How well do first-principles methods describe K2NiF4-type Rb2ZnF4?

Lattice constant c: calculated: DFT (r2SCAN) 13.68 Å; hybrid DFT (HSE06) 13.78 Å; DFT (PBEsol) 13.57 Å | measured: 13.28 Å (K2NiF4 type)
Melting point: calculated: PET-MAD corrected by r²SCAN, by thermodynamic integration 839 K | measured: 640 °C, or 913 K
Lattice constant a: calculated: DFT (PBEsol) 4.135 Å; DFT (r2SCAN) 4.133 Å; hybrid DFT (HSE06) 4.172 Å | measured: 4.104 Å (K2NiF4 type)